Computed values

Compound & Space group & Functional & Remark & net magnetization [Bohr magnetons per atom] \\
\hline
LuScMn2Si2 & P21/c & r²SCAN & - & 0.00 \\
Ge2WO7 & Immm & r2SCAN+rVV10 & - & 0.00 \\
lutetium aluminum carbide LuAl3C3 & R-3 & HSE06 & - & 0.00 \\
Fe3O12H5P2 & Cm & r2SCAN+U+rVV10 & the magnetic order is undecided & 0.23 \\